Co2AlGa2 (#164) by rSCAN -> formation energy from the elements -0.2 eV/atom
BaCaMo2N2 (#115) by r²SCAN -> formation energy from the elements -0.3 eV/atom
Ga3Al2P4N (#160) by LDA (remark: doubtful: it includes the strain energy of another functional's geometry) -> formation energy from the elements -0.4 eV/atom
Zr3RuPd2Al3 (#189) by HSE06 (remark: doubtful: it includes the strain energy of another functional's geometry) -> formation energy from the elements -0.8 eV/atom
V4GeTe8 (#216) by SevenNet-l3i5 (machine-learned potential) -> formation energy from the elements -0.3 eV/atom
Ba4Cd4SiGe3 (#107) by LDA (remark: doubtful: it includes the strain energy of another functional's geometry) -> formation energy from the elements -0.5 eV/atom
CaPtAl2 (#160) by PET-OMat-S (machine-learned potential) -> formation energy from the elements -0.8 eV/atom
Ca2SnTe3 (#164) by optB88-vdW -> formation energy from the elements -1.3 eV/atom
HgCdSe2 (#160) by rev-vdW-DF2 -> formation energy from the elements -0.4 eV/atom
SrLaIr (#156) by SOGGA -> formation energy from the elements -0.2 eV/atom
In3Al3As2N3Sb (#8) by PET-OMAD-S (machine-learned potential) -> formation energy from the elements -0.2 eV/atom
Be2Ge2PBi2As (#1) by GGA-PBEsol -> formation energy from the elements 0.0 eV/atom
HfWO5 (#38) by GGA-PBEsol -> formation energy from the elements -2.6 eV/atom
Mg2La2Ag3AuAl2 (#5) by BLYP (remark: doubtful: it includes the strain energy of another functional's geometry) -> formation energy from the elements -0.5 eV/atom
CaMgC3 (#31) by GGA-PBEsol -> formation energy from the elements 0.0 eV/atom
GaB2P3 (#156) by GGA-PBEsol -> formation energy from the elements -0.2 eV/atom
La2PtAgZn4 (Amm2) by GGA-PBEsol -> formation energy from the elements -0.5 eV/atom
ScNbV2P2 (#107) by LDA (remark: doubtful: it includes the strain energy of another functional's geometry) -> formation energy from the elements -1.1 eV/atom
Ga2AlSbAs2 (C222) by optB88-vdW (remark: doubtful: it includes the strain energy of another functional's geometry) -> formation energy from the elements 0.0 eV/atom
BeCd4S5 (I-4m2) by PET-OMAD-S (machine-learned potential) -> formation energy from the elements -0.7 eV/atom
SrCaTi2O6 (#44) by MACE-MPA-0 (machine-learned potential) -> formation energy from the elements -3.3 eV/atom
BaLa2Se3 (P-3m1) by r²SCAN -> formation energy from the elements -2.3 eV/atom
MgCuVO4 (#63) by LDA (remark: doubtful: it includes the strain energy of another functional's geometry) -> formation energy from the elements -2.4 eV/atom
RbLiTeF6 (#149) by PET-MAD-S 1.6 (machine-learned potential) -> formation energy from the elements -2.6 eV/atom